DFT results

Formula	System	Theory	Remark	Result
V + Nb system (two neutral atoms in free space)	lowest-energy state found, separate α and β spatial orbitals	scalar-relativistic r2SCAN	spin-contaminated, so the true ground state's may differ	2M_S at R = 1.8 Å 0.00
Al + Cl system (two neutral atoms in free space)	lowest-energy state found, separate α and β spatial orbitals	scalar-relativistic MP2	unlike r2SCAN's	2M_S at R = 0.6 Å 0.00
He + Ar system (two neutral atoms in free space)	lowest-energy state found, separate α and β spatial orbitals	scalar-relativistic r2SCAN	-	2M_S at R = 0.05 Å 0.00; 2M_S at R = 0.15 Å 2; 2M_S at R = 0.2 Å 2; 2M_S at R = 0.25 Å 0.00; 2M_S at R = 0.3 Å 0.00; 2M_S at R = 0.35 Å 0.00
an isolated pair of neutral Si and Tl atoms	lowest electronic state found, spin-unrestricted	scalar-relativistic Hartree-Fock	unlike r2SCAN's	2M_S at R = 1.8 Å 3